Relaxed structures from a DFT study of these cases:
- an N vacancy with added 2 H near the interface of Si3N4 on the polar faces of Al0.25Ga0.75N
- an N vacancy near the interface of Si3N4 on the polar faces of Al0.25Ga0.75N

They can include metastable forms and reference structures, such as a clean host or a free molecule. Learned potentials proposed many of the starting structures, and made any amorphous part.

A periodic cell (Al20Ga55H23N145Si50, charge +2, net moment 1 μB), relaxed in r2SCAN:
293
Lattice="11.4786 0 0 -0.4415 11.4701 0 -0.3003 -0.2072 23.7841" pbc="T T T"
H 7.285 10.295 0.025
N 10.193 1.193 0.475
N 0.038 6.626 0.544
N 9.171 4.402 0.684
N 6.987 1.971 0.789
N 3.827 2.708 0.837
N 0.746 3.517 0.84
N 6.085 5.02 0.773
N 2.123 8.891 0.847
N 10.56 9.672 0.825
N 4.3 11.073 0.78
N 8.301 7.362 0.927
N 5.242 8.036 0.917
N 1.632 0.408 0.953
N 3.097 5.8 0.959
N 7.467 10.412 1.012
Ga 8.74 2.489 1.233
Al 0.401 1.673 1.35
Ga 10.137 7.85 1.331
Al 9.249 10.959 1.313
Ga 6.534 0.266 1.418
Ga 3.357 0.886 1.435
Ga 5.683 3.18 1.392
Ga 10.949 4.867 1.398
Ga 7.831 5.563 1.446
Ga 1.786 7.044 1.375
Al 0.836 10.179 1.414
Ga 2.574 4.09 1.455
Al 4.761 6.264 1.451
Ga 6.984 8.623 1.548
Ga 3.899 9.323 1.497
N 8.79 2.502 3.25
N 9.228 10.923 3.24
N 0.357 1.747 3.271
N 10.965 4.84 3.316
N 10.099 7.832 3.3
N 0.857 10.065 3.332
N 6.528 0.191 3.373
N 3.489 0.943 3.386
N 5.658 3.309 3.356
N 2.574 4.047 3.407
N 7.823 5.535 3.377
N 4.822 6.322 3.379
N 1.73 7.105 3.381
N 3.896 9.309 3.428
N 6.948 8.601 3.463
Ga 1.682 0.436 3.908
Ga 10.099 1.23 3.932
Ga 6.996 2.001 3.913
Ga 9.205 4.271 3.936
Al 3.038 5.821 3.915
Ga 10.546 9.635 3.931
Ga 3.898 2.743 3.977
Ga 0.804 3.509 3.957
Al 6.08 5.043 3.963
Ga -0.036 6.603 3.991
Ga 8.332 7.331 3.972
Al 5.215 8.069 4.015
Al 2.135 8.847 3.996
Ga 7.456 10.423 3.965
Ga 4.343 11.133 4.027
N 1.692 0.448 5.893
N 10.103 1.211 5.892
N 6.989 1.94 5.895
N 3.889 2.738 5.927
N 0.777 3.535 5.922
N 9.26 4.28 5.897
N 6.096 5.025 5.857
N 2.995 5.837 5.855
N 8.334 7.339 5.929
N 5.198 8.119 5.91
N 2.166 8.843 5.907
N 10.535 9.629 5.9
N 7.426 10.436 5.934
N -0.038 6.555 5.96
N 4.369 11.117 5.988
Ga 7.87 5.522 6.447
Al 6.548 0.198 6.516
Ga 3.452 0.951 6.548
Ga 0.389 1.729 6.546
Ga 8.763 2.476 6.488
Ga 5.665 3.233 6.509
Ga 2.57 4.042 6.509
Al 10.988 4.792 6.51
Ga 4.769 6.307 6.503
Al 1.719 7.089 6.488
Ga 10.104 7.859 6.541
Ga 6.983 8.628 6.496
Al 3.893 9.358 6.519
Ga 0.833 10.137 6.541
Ga 9.217 10.906 6.533
N 6.544 0.193 8.43
N 8.761 2.474 8.44
N 11.002 4.789 8.416
N 7.817 5.485 8.402
N 1.719 7.093 8.392
N 3.93 9.317 8.421
N 3.426 0.989 8.523
N 0.426 1.697 8.531
N 5.625 3.251 8.477
N 2.617 4.005 8.486
N 4.828 6.306 8.483
N 10.061 7.89 8.541
N 6.968 8.597 8.493
N 0.846 10.183 8.529
N 9.224 10.907 8.496
Ga 9.222 4.268 8.98
Al 6.085 4.991 9.007
Ga -0.043 6.597 9.024
Ga 8.278 7.268 8.955
Al 5.226 8.079 9.013
Ga 4.314 11.13 9.049
Ga 10.101 1.228 9.098
Ga 6.984 1.979 9.065
Al 3.894 2.743 9.087
Ga 0.851 3.512 9.119
Ga 3.017 5.81 9.077
Ga 2.155 8.857 9.104
Ga 7.447 10.411 9.067
Al 1.726 0.451 9.162
Ga 10.564 9.702 9.192
N 9.222 4.301 10.911
N 6.103 4.957 10.912
N 5.255 8.085 10.92
N 10.085 1.316 11.046
N 7.045 1.976 11.048
N 3.897 2.769 11.001
N -0.032 6.68 10.957
N 7.46 10.447 11.038
N 4.277 11.047 11.001
N 1.718 0.486 11.099
N 0.831 3.523 11.132
N 2.983 5.862 11.055
N 2.193 8.815 11.082
H 8.61 8.03 11.151
N 10.626 9.85 11.227
Ga 7.864 5.577 11.411
Ga 10.977 4.883 11.514
Ga 4.808 6.261 11.485
Ga 6.469 0.181 11.586
Al 0.366 1.73 11.649
Al 8.79 2.573 11.558
Ga 5.664 3.193 11.612
Ga 6.96 8.707 11.586
Al 3.934 9.273 11.586
Ga 3.499 0.977 11.701
Al 1.68 7.09 11.681
Ga 10.261 8.044 11.677
Ga 2.612 4.067 11.781
Ga 9.157 11.07 11.781
Ga 1.006 10.173 11.884
H 0.23 1.528 13.223
H 3.816 1.141 13.292
N 6.098 -0.042 13.413
N 8.911 2.96 13.36
N 10.771 5.217 13.429
H 6.283 5.778 13.42
N 8.064 5.806 13.373
N 6.979 8.266 13.417
N 5.249 6.019 13.453
N 1.382 7.158 13.549
N 10.005 7.834 13.515
N 4.046 8.635 13.542
N 5.575 3.12 13.713
N 2.958 4.356 13.664
N 9.028 0.006 13.798
N 1.594 9.848 13.821
H 6.554 3.335 13.938
H -0.054 4.534 13.862
Si 9.132 4.58 13.883
H 4.252 9.572 13.94
Si 8.41 7.439 13.996
Si -0.21 6.828 14.137
Si 5.485 7.678 14.068
H 0.436 2.672 14.28
Si 4.548 4.552 14.259
Si 2.353 8.347 14.34
Si 5.565 1.295 14.425
H 9.335 10.997 14.362
Si 6.964 11.19 14.49
Si 8.822 1.738 14.552
N 0.532 3.427 14.973
N 7.24 1.387 15.114
Si 2.152 3.929 15.127
Si 0.89 10.624 15.11
N 1.51 0.828 15.362
N 10.661 10.663 15.517
N 9.174 4.361 15.554
N 10.082 1.862 15.744
N 3.366 2.759 15.681
N 8.449 7.842 15.699
N 4.639 0.459 15.757
N 5.678 7.668 15.753
N 6.587 10.172 15.78
N -0.391 6.79 15.87
Si 10.588 3.486 16.005
N 4.723 4.837 15.954
N 2.799 8.049 16.006
Si -0.12 0.824 16.134
Si 3.008 1.195 16.131
H 9.009 5.139 16.181
N 1.945 5.267 16.253
Si 7.036 8.594 16.315
N 1.272 10.03 16.741
Si 9.797 7.585 16.756
Si 4.357 7.935 16.765
Si 5.262 10.869 16.785
H 6.417 2.066 16.927
Si 4.53 3.34 16.854
Si 0.488 5.753 17.02
Si 3.437 5.396 17.07
Si -0.384 10.209 17.145
N 4.232 9.581 17.38
N 11.047 4.218 17.451
Si 2.491 9.178 17.465
N 5.684 2.356 17.578
H 6.801 6.048 17.692
N -0.164 0.327 17.848
N 2.582 1.368 17.775
N 10.282 8.923 17.781
N 9.385 6.434 17.939
N 6.84 0.12 18.027
N 4.059 6.703 17.953
N 7.076 8.766 18.013
N 3.48 4.002 18.051
H 2.037 0.622 18.182
N 0.593 6.753 18.442
H 8.71 2.143 18.55
Si 7.915 5.991 18.653
Si 7.362 10.364 18.743
Si 2.66 2.731 18.802
Si 10.045 3.885 18.907
Si 5.9 1.275 19.02
N 9.632 2.207 18.972
N 8.343 4.427 19.193
Si 10.555 6.511 19.23
N 2.097 8.851 19.187
Si 10.35 0.689 19.279
N 8.97 10.674 19.354
Si 10.099 9.297 19.496
Si 6.494 8.124 19.587
Si 4.269 6.278 19.691
N 4.968 -0.068 19.81
N 1.288 3.027 19.823
Si 1.594 7.27 19.8
N 10.922 4.974 19.925
N 3.813 2.296 19.971
N 5.414 4.901 20.017
N 2.555 5.861 20.122
N 7.49 6.859 20.106
N 4.883 7.925 20.127
N 6.395 2.476 20.23
N 9.887 7.772 20.168
N 6.632 9.755 20.177
Si 7.104 4.045 20.3
N 2.132 0.322 20.355
N -0.038 9.891 20.442
Si 1.707 10.067 20.437
Si 1.115 4.652 20.474
Si 4.888 3.368 20.617
Si 3.765 0.737 20.655
Si 4.77 9.736 20.665
Si 1.116 1.594 20.911
N 10.977 0.934 20.994
H -0.4 10.702 20.961
Si 8.688 7.373 21.331
N 0.695 7.369 21.413
H 0.152 8.232 21.374
N 3.126 9.879 21.529
Si 7.251 10.095 21.779
N 8.357 0.283 22.013
N 7.341 4.322 22.037
N 0.767 4.828 22.184
N 9.542 6.029 22.218
N 8.198 8.747 22.18
H 7.552 0.832 22.34
N 4.062 0.939 22.332
N 4.499 3.645 22.271
N 5.52 10.145 22.264
Si 9.797 1.254 22.375
N 1.659 2.293 22.396
N 10.101 3.033 22.38
H 5.461 6.139 22.4
Si -0.168 6.241 22.506
Si 8.952 4.403 22.691
Si 5.757 4.749 22.802
Si 4.04 10.825 22.815
Si 3.414 2.41 22.901
Si 0.362 3.347 22.899
H 1.898 8.665 23.609
H 10.209 9.443 23.584
H 7.94 7.312 23.7
H 4.974 7.889 23.68

A periodic cell (Al20Ga55H23N145Si50, charge +2, net moment 1 μB), relaxed in r2SCAN:
293
Lattice="11.4786 0 0 -0.4415 11.4701 0 -0.3003 -0.2072 23.7841" pbc="T T T"
H 7.277 10.296 0.025
N 10.193 1.194 0.475
N 0.038 6.626 0.544
N 9.171 4.402 0.684
N 6.986 1.973 0.788
N 3.827 2.709 0.837
N 0.746 3.517 0.84
N 6.085 5.021 0.772
N 2.123 8.892 0.844
N 10.56 9.673 0.824
N 4.299 11.074 0.78
N 8.3 7.363 0.927
N 5.242 8.037 0.917
N 1.632 0.409 0.952
N 3.097 5.8 0.957
N 7.466 10.412 1.011
Ga 8.74 2.49 1.233
Al 0.401 1.673 1.35
Ga 10.136 7.85 1.33
Al 9.248 10.961 1.31
Ga 6.533 0.268 1.417
Ga 3.356 0.887 1.435
Ga 5.683 3.181 1.392
Ga 10.949 4.867 1.398
Ga 7.831 5.563 1.446
Al 4.76 6.264 1.449
Ga 1.787 7.044 1.373
Al 0.836 10.18 1.411
Ga 2.573 4.09 1.455
Ga 6.984 8.624 1.547
Ga 3.898 9.324 1.495
N 8.789 2.504 3.25
N 9.227 10.927 3.236
N 0.356 1.749 3.271
N 10.965 4.84 3.315
N 10.099 7.834 3.299
N 0.857 10.067 3.328
N 6.526 0.194 3.372
N 3.489 0.945 3.386
N 5.658 3.311 3.356
N 2.573 4.049 3.407
N 7.823 5.537 3.377
N 4.822 6.323 3.378
N 1.731 7.106 3.379
N 3.895 9.311 3.426
N 6.948 8.603 3.463
Ga 1.681 0.438 3.907
Ga 10.098 1.233 3.93
Ga 6.996 2.003 3.912
Ga 9.205 4.272 3.936
Al 3.038 5.822 3.915
Ga 10.546 9.639 3.925
Ga 3.897 2.744 3.977
Ga 0.804 3.51 3.958
Al 6.08 5.045 3.963
Ga -0.034 6.603 3.987
Ga 8.332 7.332 3.971
Al 5.213 8.07 4.011
Al 2.135 8.849 3.994
Ga 7.456 10.427 3.96
Ga 4.342 11.135 4.026
N 1.691 0.451 5.892
N 10.102 1.215 5.891
N 6.988 1.945 5.895
N 3.888 2.74 5.928
N 0.776 3.537 5.922
N 9.258 4.283 5.897
N 6.095 5.028 5.858
N 2.996 5.839 5.855
N 8.333 7.343 5.932
N 5.193 8.121 5.905
N 2.164 8.845 5.906
N 10.536 9.636 5.892
N 7.426 10.444 5.927
N -0.034 6.555 5.954
N 4.368 11.119 5.987
Ga 7.868 5.521 6.449
Al 6.546 0.203 6.515
Ga 3.451 0.953 6.548
Ga 0.389 1.731 6.546
Ga 8.762 2.479 6.49
Ga 5.663 3.236 6.51
Ga 2.569 4.044 6.51
Al 10.987 4.794 6.511
Ga 4.769 6.31 6.506
Al 1.72 7.09 6.488
Ga 10.115 7.864 6.523
Ga 6.975 8.639 6.479
Al 3.891 9.36 6.519
Ga 0.834 10.14 6.542
Ga 9.218 10.909 6.531
N 6.542 0.199 8.428
N 8.759 2.481 8.442
N 10.998 4.792 8.418
N 7.818 5.506 8.407
N 1.718 7.095 8.392
N 3.93 9.319 8.422
N 3.425 0.991 8.522
N 0.426 1.7 8.531
N 5.625 3.256 8.479
N 2.615 4.008 8.487
N 4.829 6.309 8.487
N 10.074 7.897 8.521
N 6.96 8.612 8.475
N 0.845 10.184 8.528
N 9.224 10.911 8.492
Ga 8.289 7.304 8.867
Ga 9.217 4.277 8.983
Al 6.087 4.996 9.011
Ga -0.042 6.599 9.03
Al 5.227 8.084 9.018
Ga 4.314 11.131 9.049
Ga 10.1 1.232 9.097
Ga 6.982 1.982 9.068
Al 3.891 2.744 9.087
Ga 0.848 3.514 9.121
Ga 3.015 5.813 9.08
Ga 2.154 8.859 9.106
Ga 7.447 10.419 9.063
Al 1.724 0.452 9.164
Ga 10.563 9.706 9.197
H 7.982 6.935 10.678
N 9.215 4.297 10.917
N 6.091 4.946 10.921
N 5.278 8.086 10.924
N 10.086 1.316 11.045
N 3.887 2.764 11
N -0.049 6.686 10.959
N 7.465 10.455 11.031
N 4.277 11.045 11
N 1.714 0.481 11.1
N 7.043 1.975 11.052
N 0.824 3.525 11.132
N 2.978 5.866 11.057
N 2.198 8.814 11.082
N 10.623 9.851 11.227
Ga 10.974 4.89 11.517
Ga 7.834 5.478 11.494
Ga 4.803 6.268 11.488
Ga 6.466 0.177 11.588
Al 0.366 1.729 11.65
Al 8.792 2.564 11.563
Ga 5.648 3.18 11.614
Ga 10.161 8.047 11.649
Ga 7.013 8.7 11.585
Al 3.944 9.267 11.585
Ga 3.493 0.97 11.702
Al 1.663 7.095 11.68
Ga 2.606 4.069 11.781
Ga 9.162 11.067 11.779
Ga 1.002 10.162 11.886
H 0.229 1.531 13.225
H 3.81 1.135 13.291
N 6.097 -0.046 13.414
N 8.912 2.956 13.366
N 10.769 5.213 13.436
H 6.27 5.773 13.441
N 8.059 5.788 13.402
N 6.978 8.256 13.42
N 5.239 6.016 13.457
N 1.382 7.153 13.55
N 10 7.831 13.512
N 4.045 8.632 13.542
N 5.571 3.115 13.714
N 2.953 4.35 13.664
N 9.028 0.002 13.799
N 1.594 9.842 13.823
H 6.55 3.33 13.938
H -0.052 4.533 13.866
Si 9.138 4.57 13.905
H 4.25 9.569 13.938
Si 8.41 7.437 13.999
Si -0.212 6.829 14.132
Si 5.481 7.675 14.069
H 0.435 2.667 14.283
Si 4.542 4.546 14.262
Si 2.353 8.341 14.339
Si 5.566 1.291 14.428
H 9.335 10.992 14.361
Si 6.964 11.186 14.491
Si 8.823 1.731 14.557
N 0.532 3.421 14.978
N 7.239 1.382 15.116
Si 2.15 3.925 15.129
Si 0.891 10.619 15.111
N 1.511 0.823 15.362
N 10.662 10.657 15.519
N 9.176 4.35 15.572
N 10.083 1.855 15.748
N 3.365 2.756 15.682
N 8.448 7.838 15.703
N 4.639 0.456 15.758
N 5.677 7.664 15.754
N 6.587 10.168 15.781
N -0.392 6.787 15.868
Si 10.593 3.477 16.016
N 4.722 4.833 15.956
N 2.799 8.045 16.007
Si -0.118 0.818 16.135
Si 3.007 1.191 16.132
H 9.015 5.131 16.197
N 1.945 5.265 16.253
Si 7.036 8.59 16.317
N 1.273 10.027 16.743
Si 9.797 7.581 16.757
Si 4.357 7.932 16.766
Si 5.262 10.865 16.786
H 6.418 2.063 16.929
Si 4.529 3.337 16.856
Si 0.489 5.752 17.02
Si 3.437 5.394 17.071
Si -0.383 10.204 17.147
N 4.233 9.578 17.381
N 11.053 4.214 17.457
Si 2.492 9.175 17.465
N 5.684 2.353 17.579
H 6.803 6.044 17.693
N 2.581 1.366 17.775
N 10.282 8.92 17.783
N -0.162 0.322 17.85
N 9.387 6.431 17.94
N 6.84 0.117 18.028
N 4.058 6.7 17.954
N 7.076 8.763 18.015
N 3.479 3.999 18.052
H 2.035 0.62 18.182
N 0.594 6.752 18.442
H 8.711 2.142 18.554
Si 7.916 5.988 18.655
Si 7.362 10.361 18.744
Si 2.659 2.729 18.803
Si 10.048 3.883 18.912
Si 5.9 1.273 19.021
N 9.634 2.205 18.973
N 8.345 4.425 19.196
Si 10.556 6.51 19.232
N 2.098 8.849 19.188
Si 10.351 0.686 19.28
N 8.97 10.672 19.355
Si 10.099 9.295 19.497
Si 6.494 8.122 19.589
Si 4.269 6.276 19.692
N 4.969 -0.07 19.811
N 1.288 3.025 19.825
Si 1.595 7.268 19.801
N 10.923 4.974 19.928
N 3.814 2.294 19.971
N 5.415 4.899 20.018
N 2.556 5.859 20.123
N 7.491 6.857 20.107
N 4.884 7.922 20.129
N 6.396 2.474 20.231
N 9.887 7.77 20.169
N 6.632 9.752 20.178
Si 7.105 4.042 20.302
N 2.132 0.32 20.356
N -0.037 9.889 20.443
Si 1.707 10.065 20.437
Si 1.116 4.651 20.475
Si 4.888 3.366 20.617
Si 3.765 0.735 20.655
Si 4.771 9.734 20.666
Si 1.116 1.592 20.913
N 10.978 0.932 20.996
H -0.4 10.7 20.963
Si 8.688 7.372 21.331
N 0.695 7.367 21.414
H 0.153 8.231 21.374
N 3.126 9.878 21.53
Si 7.252 10.094 21.78
N 8.357 0.282 22.014
N 7.341 4.32 22.038
N 0.768 4.827 22.186
N 9.542 6.028 22.219
N 8.198 8.745 22.181
H 7.552 0.831 22.34
N 4.062 0.939 22.333
N 4.499 3.644 22.271
N 5.52 10.144 22.266
Si 9.797 1.253 22.375
N 1.659 2.292 22.397
N 10.101 3.033 22.379
H 5.463 6.139 22.399
Si -0.168 6.24 22.506
Si 8.952 4.402 22.691
Si 5.757 4.749 22.801
Si 4.04 10.825 22.815
Si 3.414 2.409 22.901
Si 0.362 3.347 22.9
H 1.899 8.666 23.606
H 10.208 9.442 23.583
H 7.94 7.313 23.699
H 4.974 7.89 23.68

A periodic cell (Al20Ga55H23N145Si50, charge -1), relaxed in r2SCAN:
293
Lattice="11.4786 0 0 -0.4415 11.4701 0 -0.3003 -0.2072 23.7841" pbc="T T T"
H 7.278 10.306 0.014
N 10.191 1.192 0.473
N 0.034 6.624 0.54
N 9.169 4.403 0.678
N 6.983 1.972 0.771
N 3.824 2.708 0.829
N 0.743 3.515 0.835
N 6.083 5.021 0.764
N 2.111 8.89 0.842
N 10.552 9.671 0.82
N 4.296 11.071 0.769
N 1.624 0.406 0.938
N 3.089 5.8 0.935
N 8.296 7.364 0.914
N 5.234 8.035 0.902
N 7.463 10.414 1
Ga 8.733 2.489 1.241
Ga 10.131 7.849 1.338
Al 9.244 10.958 1.32
Ga 6.53 0.269 1.418
Ga 3.348 0.885 1.433
Al 0.397 1.671 1.355
Ga 5.681 3.179 1.393
Ga 10.945 4.866 1.404
Ga 7.828 5.566 1.446
Al 4.751 6.262 1.446
Ga 1.779 7.04 1.384
Al 0.825 10.18 1.42
Ga 2.572 4.092 1.456
Ga 6.978 8.624 1.541
Ga 3.89 9.323 1.49
N 8.781 2.502 3.244
N 9.22 10.921 3.236
N 0.347 1.746 3.268
N 5.649 3.309 3.345
N 10.955 4.841 3.313
N 10.086 7.831 3.293
N 0.839 10.065 3.329
N 6.515 0.194 3.361
N 3.475 0.943 3.376
N 2.563 4.048 3.399
N 7.812 5.536 3.364
N 4.807 6.319 3.363
N 1.715 7.101 3.376
N 6.934 8.602 3.445
N 3.88 9.31 3.412
Ga 1.669 0.433 3.928
Ga 10.087 1.227 3.945
Ga 6.986 2.002 3.928
Al 3.025 5.82 3.932
Ga 3.888 2.743 3.985
Ga 0.792 3.509 3.971
Ga 9.191 4.274 3.953
Al 6.071 5.046 3.968
Ga -0.057 6.606 4.018
Ga 8.318 7.332 3.988
Al 5.201 8.069 4.012
Al 2.12 8.847 4.001
Ga 10.53 9.626 3.96
Ga 7.443 10.422 3.974
Ga 4.331 11.133 4.03
N 6.082 5.029 5.844
N 2.974 5.836 5.849
N 1.674 0.441 5.895
N 10.086 1.208 5.891
N 6.974 1.945 5.888
N 3.876 2.737 5.921
N 0.76 3.534 5.92
N 9.243 4.283 5.892
N 8.309 7.343 5.914
N 5.17 8.119 5.884
N 2.145 8.843 5.896
N 10.511 9.611 5.917
N 7.409 10.443 5.917
N -0.066 6.561 5.97
N 4.353 11.119 5.974
Al 6.533 0.201 6.529
Ga 8.749 2.482 6.51
Ga 5.654 3.245 6.529
Ga 2.555 4.042 6.53
Al 10.968 4.794 6.534
Ga 7.853 5.539 6.499
Ga 4.757 6.31 6.517
Al 1.698 7.09 6.505
Ga 6.959 8.627 6.52
Al 3.875 9.356 6.525
Ga 3.437 0.951 6.565
Ga 0.37 1.726 6.566
Ga 10.045 7.845 6.634
Ga 0.809 10.125 6.571
Ga 9.197 10.898 6.561
N 6.518 0.213 8.421
N 8.75 2.47 8.441
N 10.988 4.782 8.421
N 7.798 5.484 8.403
N 1.709 7.095 8.385
N 6.9 8.632 8.438
N 3.895 9.329 8.408
N 3.405 0.99 8.52
N 0.409 1.689 8.53
N 5.608 3.257 8.476
N 2.601 3.999 8.485
N 4.814 6.306 8.466
N 0.821 10.173 8.538
N 9.203 10.895 8.505
N 9.99 7.861 8.606
Ga 9.193 4.283 9.019
Al 6.085 5.002 9.042
Al 5.192 8.089 9.03
Ga 10.079 1.216 9.119
Ga 6.971 1.988 9.091
Al 3.885 2.744 9.104
Ga 0.832 3.509 9.142
Ga 3.011 5.811 9.098
Ga -0.058 6.599 9.067
Ga 2.141 8.85 9.133
Ga 7.407 10.403 9.086
Ga 4.299 11.129 9.066
Al 1.707 0.442 9.178
Ga 10.533 9.663 9.239
Ga 8.121 7.272 9.268
N 9.228 4.247 10.928
N 6.122 4.96 10.925
N 5.177 8.098 10.908
N 3.906 2.761 11
N 3.022 5.828 11.041
N 0.139 6.624 10.963
N 7.4 10.463 11.032
N 4.261 11.064 11.006
N 1.717 0.483 11.101
N 10.079 1.277 11.058
N 7.037 1.985 11.059
N 0.83 3.492 11.135
H 9.267 6.702 11.08
N 2.207 8.82 11.099
H 8.694 8.437 11.181
N 10.659 9.818 11.246
Ga 7.904 5.685 11.423
Ga 7.036 8.547 11.448
Ga 10.978 4.887 11.501
Ga 4.837 6.268 11.537
Ga 6.462 0.181 11.586
Al 8.793 2.558 11.571
Ga 5.675 3.23 11.625
Al 3.947 9.286 11.614
Ga 3.492 0.987 11.71
Al 0.356 1.709 11.656
Al 1.762 7.065 11.7
Ga 10.252 7.933 11.66
Ga 9.132 10.997 11.738
Ga 2.615 4.059 11.775
Ga 0.998 10.154 11.88
H 0.236 1.52 13.237
H 3.771 1.148 13.299
N 6.089 0.009 13.421
N 8.944 2.951 13.376
N 10.819 5.214 13.435
N 8.12 5.815 13.39
N 5.031 6.114 13.447
N 7.014 8.289 13.389
N 1.447 7.151 13.572
N 10.07 7.861 13.553
N 4.088 8.705 13.563
N 5.581 3.147 13.727
N 2.964 4.28 13.658
N 9.02 0.008 13.802
H 0.002 4.537 13.839
N 1.614 9.847 13.833
H 6.557 3.392 13.933
Si 9.157 4.591 13.871
Si 8.441 7.44 13.957
Si 5.528 7.626 14.01
H 4.301 9.639 13.952
Si -0.166 6.841 14.129
Si 4.569 4.665 14.201
H 0.45 2.66 14.284
Si 2.419 8.357 14.322
H 9.319 10.979 14.344
Si 5.594 1.347 14.432
Si 6.958 11.192 14.474
Si 8.835 1.731 14.554
N 0.559 3.393 15.001
N 7.255 1.392 15.139
Si 2.181 3.901 15.115
Si 0.909 10.611 15.113
N 1.53 0.814 15.382
N 10.681 10.656 15.534
N 9.204 4.356 15.553
N 3.376 2.74 15.711
N 5.708 7.662 15.734
N 8.478 7.854 15.692
N 4.661 0.464 15.774
N 10.09 1.85 15.766
N 6.601 10.181 15.782
N 4.719 4.839 15.941
N -0.359 6.783 15.881
Si 10.606 3.478 15.998
N 2.824 8.048 16.017
Si -0.101 0.821 16.13
Si 3.029 1.18 16.145
H 9.048 5.15 16.158
N 1.959 5.248 16.256
Si 7.054 8.589 16.279
Si 9.817 7.584 16.732
Si 4.394 7.931 16.738
Si 4.549 3.348 16.833
N 1.296 10.03 16.759
Si 5.278 10.865 16.768
H 6.426 2.061 16.912
Si 3.457 5.397 17.049
Si 0.508 5.744 17.01
Si -0.358 10.206 17.15
Si 2.524 9.164 17.448
N 4.263 9.575 17.39
N 11.059 4.208 17.456
N 5.709 2.369 17.577
H 6.812 6.048 17.683
N 2.602 1.354 17.794
N 10.31 8.917 17.787
N -0.145 0.323 17.86
N 9.401 6.441 17.935
N 4.076 6.702 17.948
N 6.865 0.123 18.028
N 7.095 8.766 17.999
N 3.508 4.008 18.056
H 2.033 0.623 18.193
H 8.76 2.129 18.465
N 0.612 6.738 18.451
Si 7.931 5.994 18.637
Si 7.379 10.358 18.728
Si 2.675 2.739 18.789
Si 10.057 3.883 18.896
Si 5.929 1.279 19.002
N 9.634 2.202 18.982
N 8.352 4.429 19.187
Si 10.567 6.509 19.22
N 2.116 8.844 19.189
Si 10.361 0.684 19.273
N 8.983 10.667 19.36
Si 10.117 9.292 19.488
Si 6.506 8.126 19.562
Si 4.279 6.279 19.67
N 4.983 -0.055 19.806
N 1.294 3.028 19.815
Si 1.609 7.266 19.797
N 10.923 4.972 19.928
N 3.8 2.312 19.991
N 5.428 4.906 20.021
N 2.571 5.86 20.131
N 7.502 6.862 20.094
N 4.9 7.925 20.123
N 6.398 2.48 20.228
N 9.905 7.769 20.17
N 6.642 9.755 20.166
Si 7.109 4.05 20.289
N 2.143 0.318 20.363
N -0.023 9.886 20.446
Si 1.722 10.062 20.428
Si 1.119 4.652 20.465
Si 3.776 0.746 20.646
Si 4.894 3.373 20.611
Si 4.785 9.739 20.65
Si 1.127 1.596 20.902
N 10.987 0.935 20.995
H -0.384 10.699 20.962
Si 8.696 7.372 21.317
N 0.708 7.367 21.422
H 0.166 8.23 21.378
N 3.141 9.877 21.524
Si 7.261 10.093 21.766
N 8.366 0.281 22.009
N 7.347 4.322 22.031
N 0.77 4.825 22.18
N 9.545 6.027 22.214
N 8.206 8.745 22.171
N 4.071 0.94 22.327
N 4.508 3.647 22.269
N 5.532 10.149 22.255
H 7.564 0.823 22.353
Si 9.805 1.253 22.373
N 1.664 2.295 22.391
N 10.104 3.033 22.377
H 5.473 6.14 22.394
Si -0.164 6.24 22.504
Si 8.955 4.403 22.688
Si 5.763 4.749 22.796
Si 4.048 10.825 22.805
Si 3.42 2.41 22.893
Si 0.366 3.346 22.896
H 1.879 8.66 23.604
H 10.199 9.44 23.58
H 7.942 7.313 23.686
H 4.964 7.886 23.665
